First-principles data

formula & case & method & remark & reaction energy of the conversion [eV] \\
\hline
amorphous SiO2 with 1.4 free OH per nm² & reaction Si* + WCl6(g) → [1 W in Si's place, with 2 Cl adsorbed]* + SiCl4(g) at a top Si atom (originally bonded to 4 O), 1.45 nm² cell & rev-vdW-DF2//r2SCAN+rVV10 & not checked against measurements; a state may be metastable; another Si also takes a fifth neighbour, which the equation doesn't show; one patch of a glass that a learned potential made; the site is in a strained three-membered ring; the surface is metastable, as it has a lower form & -1.02 \\
bare (100) facet of CaO & reaction Ca* + ZrCl4(g) → [1 Zr in Ca's place, with 2 Cl adsorbed]* + CaCl2(g) at a top Ca atom (originally bonded to 5 O), 1.37 nm² cell & ωB97M-V//r2SCAN+rVV10 & not checked against measurements & -2.60 \\